| formula | case | method | calculated smallest direct gap [eV] | measured |
|---|---|---|---|---|
| 2H-silicon carbide | uniaxially strained by -2.4% along [0001] | DFT (PBEsol) | 3.668 | unstrained SiC (3C, F-43m): smallest direct gap = 6.0 eV (298 K) |